DFT results

| compound | space group | method | enthalpy of formation [eV/atom] |
|---|---|---|---|
| Li<sub>3</sub>Co<sub>2</sub>Fe<sub>2</sub>O<sub>8</sub> | C2/m, no. 12 | r²SCAN+U | -1.64 |
| Sc<sub>2</sub>ZrAs<sub>2</sub>Se<sub>2</sub> | R-3m, no. 166 | r²SCAN+rVV10 | -1.56 |
| KLi(NO3)2 | R-3 | r²SCAN+rVV10 | -1.08 |
| C15 ZrW<sub>2</sub> | - | DFT-PBE | -0.14 |
| K2TlFe3O6 | P1 | DFT-r2SCAN | -1.59 |
| MnVO<sub>4</sub> | I4<sub>1</sub>md, no. 109 | PBE+U | -2.11 |
| KTaN<sub>2</sub> | P4<sub>1</sub>2<sub>1</sub>2, no. 92 | r²SCAN+rVV10 | -1.13 |
| Rb<sub>4</sub>OI<sub>2</sub> | I4/mmm, no. 139 | DFT-r2SCAN | -1.48 |